## Cr at the symmetric [1-210] tilt grain boundary with (10-12) boundary plane in hcp Ru, A = 0.69 nm² per solute
RPBE results
remark: the same calculation in r2SCAN missed its lab check
segregation energy from a substitutional site in bulk Ru (negative if bound) (most stable site): -0.45 eV